Calculated properties

- IrH(PF3) adsorbed on Al/Ir-terminated IrAl(110): rev-vdW-DF2 shortest bond from adsorbate Ir to surface Al 2.39 Å, shortest bond from adsorbate Ir to surface Ir 2.73 Å, shortest bond from adsorbate H to surface Ir 1.71 Å, Ir-P bond length within the adsorbate 2.16 Å, F-P bond length within the adsorbate 1.58 Å, Ir-H bond length within the adsorbate 1.88 Å